MgCdZn2Te4 (Pm)
functional: PBE+D3
direction-averaged hole mass mh (harmonic mean): 0.237 m_e

Na₃IrMn₂O₆ (C2/m)
functional: PBE+U
largest on-site spin moment: 4.430 Bohr magnetons

AlBNP (P6̄m2), under +1.5% shear between [11̄00] and [112̄0]
functional: HSE06@PBE
calculated Eg: 1.32 eV

Ta₂O₅ (ditantalum pentoxide) (Cm)
functional: WC
CBM effective mass: 2.51 m_e